CsN3 in R-3m; SCAN0; calculated lowest direct bandgap: 6.218 eV
Ga2InP2As in I-4m2; HSE06; calculated lowest direct bandgap: 1.604 eV
Zn3Cd2Te5 in I-4m2, on the lattice of Mg2Zn3Te5; HSE06; calculated lowest direct bandgap: 1.915 eV; vs experiment: Cd0.4Zn0.6Te (alloy, zinc blende, F-43m): optical gap = 1.7 eV (film, direct; thermally evaporated, annealed at 400 C in Ar, UV-VIS-NIR spectroscopy)
VInO4 in Cmcm, -1.6% uniaxial strain along [100]; DD-r2SCANH; calculated lowest direct bandgap: 5.931 eV
Mg2BaP2O8 in P-3; RS-DDH; calculated lowest direct bandgap: 8.864 eV
stannite-type SnZnCu2S4, +1.5% uniaxial strain along [100]; r2SCANh; calculated lowest direct bandgap: 1.030 eV; E(ε) − E(0): 0.741 meV per atom; uniaxial stress σ (positive in tension): 0.810 GPa
K2BrI in R-3m; GLLB-SC; calculated lowest direct bandgap: 7.295 eV
ZnMg3Si2O8 in P-3m1; DSH; calculated lowest direct bandgap: 8.195 eV